First-principles data

Formula, System, Functional, Remark, Stable charge across the gap of InP [e]
interstitial H near the interface of Al2O3 on In-terminated InP(001), "6.1 Å into the InP from interface 2, the lower cation-terminated (001) face of InP against Al2O3, bonded to 1 P at charge +1, bonded to 1 In at charge -1", r2SCAN, one site in one model; shallow levels aren't counted, 1